According to DFT (r2SCAN), hexagonal BaAg2Zn3 [P6/mmm, No. 191] has a ρ × λ (worst axis) of 16.3 ×10⁻¹⁶ Ω m².

At the DFT (r2SCAN) level, trigonal Y2Pd3PtIn2 [P3m1, No. 156] shows a ρ × λ (worst axis) of 21.0 ×10⁻¹⁶ Ω m².

According to DFT (r2SCAN), monoclinic Y6Ag3Al [P21/m, No. 11] has a ρ × λ (worst axis) of 48.0 ×10⁻¹⁶ Ω m².

At the DFT (r2SCAN) level, La2PdIn [P4/mmm] shows a ρ × λ (worst axis) of 23.2 ×10⁻¹⁶ Ω m².

At the DFT (r2SCAN) level, HfTi2Ni2Pd2As4 [Pm] shows a ρ × λ (worst axis) of 272 ×10⁻¹⁶ Ω m².

According to DFT (r2SCAN), rhombohedral Y3ScRu8 [R3m, No. 160] has a ρ × λ (worst axis) of 17.7 ×10⁻¹⁶ Ω m² and a charge-current spin polarization P_j of -24 %.

At the DFT (r2SCAN) level, orthorhombic HfZrRh2 [Cmcm, No. 63] shows a ρ × λ (worst axis) of 45.5 ×10⁻¹⁶ Ω m².

According to DFT (r2SCAN), monoclinic Cr4Mn2Al3C3 [C2/c, No. 15] has a ρ × λ (worst axis) of 147 ×10⁻¹⁶ Ω m².

At the DFT (r2SCAN) level, hexagonal Ca5Sn3 [P63/mcm, No. 193] shows a ρ × λ (worst axis) of 64.8 ×10⁻¹⁶ Ω m².

At the DFT (r2SCAN) level, tetragonal YSc2Ag3 [P4/mmm, No. 123] shows a ρ × λ (worst axis) of 18.2 ×10⁻¹⁶ Ω m².

At the DFT (r2SCAN) level, monoclinic Ba3Cu4Si4 [C2/m, No. 12] shows a ρ × λ (worst axis) of 30.0 ×10⁻¹⁶ Ω m².

At the DFT (r2SCAN) level, tetragonal Sr2MgIr4Sn3 [P-4m2, No. 115] shows a ρ × λ (worst axis) of 24.9 ×10⁻¹⁶ Ω m².

According to DFT (r2SCAN), Ba2PdGa10 [I4/mmm] has a ρ × λ (worst axis) of 44.3 ×10⁻¹⁶ Ω m².

At the DFT (r2SCAN) level, orthorhombic GdRhSi [Pnma, No. 62] shows a ρ × λ (worst axis) of 49.1 ×10⁻¹⁶ Ω m².

At the DFT (r2SCAN) level, tetragonal TaRhPdPt [I-4m2, No. 119] shows a ρ × λ (worst axis) of 12.6 ×10⁻¹⁶ Ω m².

According to DFT (r2SCAN), CoIn6Sn2 [P-62m] has a ρ × λ (worst axis) of 24.3 ×10⁻¹⁶ Ω m².

According to DFT (r2SCAN), TiRhCu [C2/c] has a ρ × λ (worst axis) of 23.5 ×10⁻¹⁶ Ω m².

At the DFT (r2SCAN) level, Ni2AuGe4 [R-3m] shows a ρ × λ (worst axis) of 22.1 ×10⁻¹⁶ Ω m².

According to DFT (r2SCAN), monoclinic MgAgInSn [Cm, No. 8] has a ρ × λ (worst axis) of 33.6 ×10⁻¹⁶ Ω m².

According to DFT (r2SCAN), orthorhombic Fe5Ni6Ir [Immm, No. 71] has a ρ × λ (worst axis) of 11.2 ×10⁻¹⁶ Ω m² and a charge-current spin polarization P_j of 49 %.

At the DFT (r2SCAN) level, trigonal Fe2Si [P-3m1, No. 164] shows a ρ × λ (worst axis) of 269 ×10⁻¹⁶ Ω m².

At the DFT (r2SCAN) level, monoclinic Sr2CuAsN [P21/m, No. 11] shows a ρ × λ (worst axis) of 353 ×10⁻¹⁶ Ω m².

At the DFT (r2SCAN) level, tetragonal YMnRhSi2 [I-4m2, No. 119] shows a ρ × λ (worst axis) of 33.3 ×10⁻¹⁶ Ω m².

According to DFT (r2SCAN), tetragonal Ti5In4Al [P4/mmm, No. 123] has a ρ × λ (worst axis) of 84.9 ×10⁻¹⁶ Ω m².